Simulation summary

## CaRhGe (P21/c)
r²SCAN results
bulk resistivity times mean free path along the axis where the product is largest: 56.4 ×10⁻¹⁶ Ω m²

## CaCu5In (R-3m)
r²SCAN results
bulk resistivity times mean free path along the axis where the product is largest: 17.6 ×10⁻¹⁶ Ω m²

## MnAu12Al6 (R-3)
r²SCAN results
bulk resistivity times mean free path along the axis where the product is largest: 19.7 ×10⁻¹⁶ Ω m²
transport spin polarization: 6 %

## CuIn3 (Pnma)
r²SCAN results
bulk resistivity times mean free path along the axis where the product is largest: 17.3 ×10⁻¹⁶ Ω m²

## Hf3TaN2 (Cmcm)
r²SCAN results
bulk resistivity times mean free path along the axis where the product is largest: 26.3 ×10⁻¹⁶ Ω m²

## Sr2GeSi2 (C2/m)
r²SCAN results
bulk resistivity times mean free path along the axis where the product is largest: 75.5 ×10⁻¹⁶ Ω m²

## La2Zn3Ge6 (Cmcm)
r²SCAN results
bulk resistivity times mean free path along the axis where the product is largest: 102 ×10⁻¹⁶ Ω m²

## Y3Sc (Imm2)
r²SCAN results
bulk resistivity times mean free path along the axis where the product is largest: 28.6 ×10⁻¹⁶ Ω m²
transport spin polarization: 13 %

## Fe3Rh2Pt (P4/mmm)
r²SCAN results
bulk resistivity times mean free path along the axis where the product is largest: 24.6 ×10⁻¹⁶ Ω m²

## HfTi2Al3 (Cmmm)
r²SCAN results
bulk resistivity times mean free path along the axis where the product is largest: 22.9 ×10⁻¹⁶ Ω m²

## Fe5RhAl6 (Cmmm)
r²SCAN results
bulk resistivity times mean free path along the axis where the product is largest: 30.6 ×10⁻¹⁶ Ω m²

## Sc4RhIr3 (I4/mmm)
r²SCAN results
bulk resistivity times mean free path along the axis where the product is largest: 28.0 ×10⁻¹⁶ Ω m²

## ScCo2B6 (Immm)
r²SCAN results
bulk resistivity times mean free path along the axis where the product is largest: 42.2 ×10⁻¹⁶ Ω m²

## SrZr4Se8 (R-3m)
r2SCAN+rVV10 results
bulk resistivity times mean free path along the axis where the product is largest: 239 ×10⁻¹⁶ Ω m²

## BaYPt2P2 (P-3m1)
r²SCAN results
bulk resistivity times mean free path along the axis where the product is largest: 858 ×10⁻¹⁶ Ω m²

## NiCoAsO6 (P-31c)
r2SCAN+U results
bulk resistivity times mean free path along the axis where the product is largest: 41.5 ×10⁻¹⁶ Ω m²
transport spin polarization: -100 %

## MgAg3Al2 (P4/mmm)
r²SCAN results
bulk resistivity times mean free path along the axis where the product is largest: 16.0 ×10⁻¹⁶ Ω m²

## Ir3In2Sn2 (C2/m)
r²SCAN results
bulk resistivity times mean free path along the axis where the product is largest: 30.5 ×10⁻¹⁶ Ω m²

## Sc2RhB6 (Pbam)
r²SCAN results
bulk resistivity times mean free path along the axis where the product is largest: 27.1 ×10⁻¹⁶ Ω m²

## Pd4AgAu2 (P1)
r²SCAN results
bulk resistivity times mean free path along the axis where the product is largest: 18.0 ×10⁻¹⁶ Ω m²

## Fe2Rh3Ir5 (C2/m)
r²SCAN results
bulk resistivity times mean free path along the axis where the product is largest: 17.7 ×10⁻¹⁶ Ω m²

## Ca2MnRh4Sb3 (P-4m2)
r²SCAN results
bulk resistivity times mean free path along the axis where the product is largest: 85.1 ×10⁻¹⁶ Ω m²

## Zn3In5 (P-1)
r²SCAN results
bulk resistivity times mean free path along the axis where the product is largest: 18.3 ×10⁻¹⁶ Ω m²

## Sr2InN (Cmcm)
r2SCAN+rVV10 results
bulk resistivity times mean free path along the axis where the product is largest: 209 ×10⁻¹⁶ Ω m²

## Fe6Co5Ir (Immm)
r²SCAN results
bulk resistivity times mean free path along the axis where the product is largest: 11.8 ×10⁻¹⁶ Ω m²
transport spin polarization: 69 %

## Sr3Cu4Zn4 (Immm)
r²SCAN results
bulk resistivity times mean free path along the axis where the product is largest: 15.2 ×10⁻¹⁶ Ω m²

## CaYZnIn (P4mm)
r²SCAN results
bulk resistivity times mean free path along the axis where the product is largest: 24.7 ×10⁻¹⁶ Ω m²
transport spin polarization: -11 %

## CaY2Al9 (R-3m)
r²SCAN results
bulk resistivity times mean free path along the axis where the product is largest: 24.8 ×10⁻¹⁶ Ω m²

## LaCe2Pd2Cu2Si4 (Immm)
r²SCAN results
bulk resistivity times mean free path along the axis where the product is largest: 23.2 ×10⁻¹⁶ Ω m²

## Hf2V2C3 (C2/m)
r²SCAN results
bulk resistivity times mean free path along the axis where the product is largest: 32.0 ×10⁻¹⁶ Ω m²

## YSc2Au4In (R-3m)
r²SCAN results
bulk resistivity times mean free path along the axis where the product is largest: 22.8 ×10⁻¹⁶ Ω m²

## Ta4Nb3Sn (P4/mmm)
r²SCAN results
bulk resistivity times mean free path along the axis where the product is largest: 10.3 ×10⁻¹⁶ Ω m²